Calculated properties

We ran hybrid DFT (HSE06) on Co substituting for Cr in CrIr7 in Fm-3m (1 in 4) (remark: doubtful) and found that its net spin magnetic moment per cell is 9.184 μB.
When the (0 1 0) surface of RbHgF$_{2}$Br in P2$_{1}$/m (slab thickness = 4.8 Å) is calculated with r2SCAN+D3(BJ)-ATM, the computed band gap E$_{g}$ is 3.2 eV.
When the (0 1 0) surface of Ti$_{2}$Pt$_{3}$ in Cmcm (slab thickness = 9.5 Å) is calculated with vdW-DF3-opt2, the work function is 4.8 eV.
We ran rev-vdW-DF2 on the (1 1 0) surface of Mg$_{2}$Rh$_{3}$In in P4/mmm (slab thickness = 6.6 Å) and found that its work function is 4.5 eV.
We ran r2SCAN+rVV10 on the (1 1 0) surface of TiV$_{2}$Cr in P4/mmm (slab thickness = 8.3 Å) and found that its work function is 4.7 eV.
When Ir$_{2}$Ni$_{10}$CuAu$_{3}$ in Pmmm is calculated with SevenNet-l3i5 (machine-learned potential), the Hill-averaged shear modulus G$_{H}$ is 62.61 GPa, the VRH-averaged elastic modulus E is 169.9 GPa, the frequency of the highest optical mode at Γ in the computed cell is 256.1 cm^-1, the ΔH$_{mix}$ relative to IrNi$_{5}$Cu$_{2}$ (Immm) and IrNi$_{5}$Au$_{2}$ (Immm) is 2.141 meV atom⁻¹, the polycrystalline Poisson's ratio ν (Hill average) is 0.357 and the isotropic aggregate V$_{P}$ is 4.613 km/s.
We ran optPBE-vdW on a (110) thin film of ScRu$_{2}$Bi (~9 Å thick) and found that its work function is 4.2 eV.
We ran DFT (PBEsol) on Y$_{2}$PdAuAl$_{4}$ in Pm and found that its V/N is 19 Å³/atom.